a learned potential, on a structure that it relaxed and DFT didn't run on zirconium lead carbide Zr9Pb2C8 (R-3m), partner: Au(111), face: (0 0 1) finished: Wad on Au(111) (MLIP energies and geometry, not DFT-relaxed) = 1.65 J/m², Wad/W_coh with Au(111) (MLIP energies and geometry, not DFT-relaxed) = 0.59, interfacial energy γ_int against Au(111) computed and optimized with a machine learning interatomic potential without DFT optimization = 0.05 J/m²